DFT results

interstitial hydrogen in low-density amorphous InGaZnO4 (5.53 g/cm³) (mean over O sites bonded to 2 In + 1 Zn) was studied in r²SCAN (remark: a learned potential made the glass; not checked against measurements), where its ΔE vs the average O site for the +1 charge state equals -0.26 eV.
Within harmonic transition-state theory on optB88-vdW//rev-vdW-DF2, the reaction Ru(cymene)(chd)* → Ru(cyclo[CH2CHCHCHCHCH])(cymene)* + H* on Ru(0001) precovered with 5.7 NH per nm² (1.59 nm² cell, chd: 1,3-cyclohexadiene, cymene: p-cymene) (remark: the same calculation in rev-vdW-DF2 missed its lab check on clean surfaces' barriers; may be too fast, as any rise to the separated fragments isn't counted) is found to have a log10 of the forward rate constant in s⁻¹ at 200 °C of 2.9, a log10 of the forward rate constant in s⁻¹ at 300 °C of 4.5 and a log10 of the forward rate constant in s⁻¹ at 400 °C of 5.7.
octafluorocyclobutane adsorbed on hydroxylated hexagonal La2O3(0001), with 10.0 OH per nm² (coverage 0.83 per nm², intact) was studied in r2SCAN+rVV10 (remark: one of several forms of this termination; the surface is metastable, as it has a lower form; a bond of the surface opens), where its deformation energy of the surface equals 0.07 eV, its E_def(adsorbate) equals 0.01 eV, its interaction energy (E_int) of the distorted fragments, adsorbate and surface equals -0.63 eV and its ΔE_c,nl on adsorption (nonlocal dispersion term) equals -0.36 eV.
Within r²SCAN, Pb substituting for Ga (PbGa) in wurtzite GaN (remark: this charge state isn't settled) is found to have a nearest-neighbour Pb–N distance, charge state -1 of 2.26 Å and an off-centre displacement of the Pb atom at charge -1 of 0.17 Å.
a single-layer SnS sheet with the SnS-type lattice (at +4% biaxial strain, in a form with the polar displacement turned along the zigzag axis, on the polar form's lattice) was studied in DFT-LDA (remark: not checked against measurements), where its energy relative to the polar phase equals 5.97 meV per 4-atom cell.
Within LAK, SrNiGe (space group Pnma) (r2SCAN structure, axes b < a < c) is found to have a product of bulk resistivity and electron mean free path for current along a, with constant mean free path of 57.3 ×10⁻¹⁶ Ω m², a ρλ along the b axis at constant λ of 19.7 ×10⁻¹⁶ Ω m², a ρ₀λ product along c (constant mean free path approximation) of 23.8 ×10⁻¹⁶ Ω m² and a ρ·λ (constant-MFP model, with ρ taken as 3/Tr σ) of 27.2 ×10⁻¹⁶ Ω m².
Within rev-vdW-DF2, the formation of CN* and C* from CCN* on the Ni-terminated (100) facet of δ-phase Ni2Si (axis convention b < a < c) (remark: this method missed its lab check) is found to have a reaction barrier measured from the adsorbed reactant of 1.04 eV.
Within r2SCAN-D4//ωB97X-D3(BJ), the gas-phase dissociative electron attachment e⁻ + InCl(OiPr) → In(OiPr)⁻ + Cl (remark: not checked against measurements) is found to have a 0 K thermochemical threshold energy of 1.94 eV.